First-principles data

At the PBEsol on r2SCAN geometries level, an extra Mo atom in amorphous Ge2As3Se5 (Fermi level at mid-gap) (remark: not checked against measurements; a learned potential made the glass; no lower charge was tried; the guest binds to a flaw of the glass in some cells; this method may prefer other sites) shows a thermodynamically stable charge state of 0.00 e.
According to GGA-PBEsol, interfacial diffusion of Sn at the Rh(111)/α-Al2O3(0001) coincidence interface with Al termination (commensurate 3:1 interface supercell, rotated 30°, Al2O3 strained -2.2%/-2.2%) (remark: the same calculation in r2SCAN missed its lab check; an idealized interface; the cell's two interfaces act on each other across the thin layer) has a substitutional Sn energy relative to the most stable Sn site there of 0.00 eV.
At the r2SCAN+rVV10 level, the band of the symmetric Rh-N stretch of N bonded to two C and two Rh (mixed with the motion of the slab's own bonds; one mode per cell) at the reacting site before the step NMe2* + H* → HNMe2 (earlier: HNMe2 dissociates at a bond to H) on Rh(111) (clean) (lateral cell size 1.0 nm²) shows a d_avg of the bonds involved in the stretching mode of 2.078 angstrom, a longitudinal interatomic force constant (Cartesian IFC) of the bond of 6.2 eV/Å² and a relative contribution of the named vibration to the band of 48 %.
According to LAK on r2SCAN+rVV10 geometries, 2H-WSe2 (P63/mmc) substitutionally doped with technetium to 6.7×10²⁰ cm⁻³ (4.17% of the tungsten sites) (bulk layered host, neutral dopants in periodic supercell geometry, lattice held at undoped r2SCAN+rVV10 values, site sym. mm2, w/o SOC) (remark: not checked against measurements; another form is close in energy, and other methods may prefer it) has a mean position of the minority-spin Tc d resonance in the conduction band with respect to the valence band top of 1.52 eV, a minority-spin Tc d conduction-band level bottom above the VBM of 1.40 eV, a top of the minority-spin Tc d level in the conduction band above the valence band edge of 1.73 eV, an occupancy f of the Tc-d level in the CB (minority spin) of 0.0 % and a share on Tc of the minority-spin Tc d level in the conduction band of 31 %.
At the r2SCAN+rVV10 level, the band of the scissor of NH2 bonded to Si (one mode per cell) at the reacting site after the step N-HfCl2(NH2)* + NH3 → N-HfCl(NH2)2* + HCl (earlier: HfCl4 binds at N-H and loses Cl as HCl, then NH3 replaces the grafted group's Cl with NH2, releasing HCl) on β-Si3N4(0001) surface terminated with 6.0 NH2 and 6.0 NH per nm² (lateral cell size 1.5 nm²) (remark: not checked against measurements; the product may have lower forms) shows an infrared band strength per cell for out-of-plane polarisation of 22 km/mol.
According to rev-vdW-DF2, SiH4 adsorbed on Co/Si-terminated CoSi(100) precovered with 1.9 (EtCp) per nm² (1.56 nm² cell) (remark: this method missed its lab check on clean surfaces; it may split as it lands) has an E_ad (negative = bound) of -1.21 eV.
According to HSE06 (partly with r2SCAN force constants) + T-matrix and Boltzmann transport, Co incorporated on the Hf sublattice (Co_Hf) in monoclinic hafnium dioxide (charge state -2, 3 unpaired electrons, free-carrier scattering neglected, directionally averaged) (remark: the same calculation in r2SCAN missed its lab check on dopants that give free carriers; the defect's scattering is probably a little low; leaves out scattering by the defect's spin or reorientation; the host's anharmonic force constants fit less well than usual) has a κ_L at 300 K with 1 × 10¹⁷ defects/cm³ of 13.1 W/m-K, a lattice thermal conductivity at 300 K for a defect concentration of 1 × 10¹⁸ cm⁻³ of 13.0 W/m-K, a κ_L at 300 K with 1 × 10¹⁹ defects/cm³ of 12.8 W/m-K, a κ_latt(300 K) at a defect concentration of 1×10²⁰ cm⁻³ of 11.3 W/m-K and a κ_ph (T = 300 K, n_def = 1 × 10²¹ cm⁻³) of 6.52 W/m-K.
According to GGA-PBEsol, the band of the rock of CH2 bonded to C and three Mo (one mode per cell) at the reacting site before the step Et* + H* → C2H6 (earlier: C2H6 dissociates at a bond to H) on Mo(110) (clean) (lateral cell size 1.1 nm²) (remark: not checked against measurements) has an infrared band strength per cell for out-of-plane polarisation of 0.0 km/mol.